{"compound": "pseudomorphic Si0.5Ge0.5 on Si(001)", "system": "Ge atom (bonded to 2 Si at 2.42 to 2.47 Å and 1 Ge at 2.45 Å; 2.1 Å from the defect's centre; 6.4 Å into the Si0.5Ge0.5 from the interface) at a Ge vacancy (charge -1; spin moment 1 μB; 7.8 Å into the Si0.5Ge0.5 from the interface) in a stack", "method": "PBEsol ΔSCF on HSE06 geometries", "remark": "atoms' shifts narrowly missed their lab check; one small model of the interface", "initial-state part of the Ge 2p shift (relative to the same atom without the defect) [eV]": -0.54, "final-state (screening) part of the Ge 2p shift (relative to the same atom without the defect) [eV]": -0.19}